Simulation summary

MgBeZn2Se4 (Aem2) / HSE06 / enthalpy of formation -1.00 eV per atom
SnTiCl6 (Fm-3m) / SevenNet-0 (machine-learned potential) / enthalpy of formation -1.36 eV per atom
NaCu2VSe4 (P-42m) / LDA (remark: doubtful: it includes the strain energy of another functional's geometry) / enthalpy of formation -0.53 eV per atom
Rb2MnBr4 (I4/mmm) / LDA (remark: not the ground state) / enthalpy of formation -1.50 eV per atom